Simulation summary

Q: What does HSE06+D3(BJ) give for sulphur in C2/m (under 4 GPa pressure)?
A: The calculated Eg is 0.49 eV.
When S (Fddd) at ambient pressure is measured, the band gap is 2.65 eV (298 K).

Task: estimate the HSE06 hybrid DFT result for CuGaTi2O6 in R3.
Answer: calculated Eg 2.11 eV